* CsCdI2Br (space group C2, no. 5): HSE (remark: doubtful: it includes the strain energy of another functional's geometry) ΔE vs. Pmmm order 8.511 meV atom⁻¹
* CsGeI2Br (space group C2, no. 5): RPBE (remark: doubtful: it includes the strain energy of another functional's geometry) ΔE vs. Pmmm order 5.425 meV atom⁻¹